{"compound": "SrMgSn", "space_group": "Pnma", "system": "(001)-oriented surface, film 4.4 angstroms in thickness", "method": "TM", "calculated E_gap [eV]": 0.68}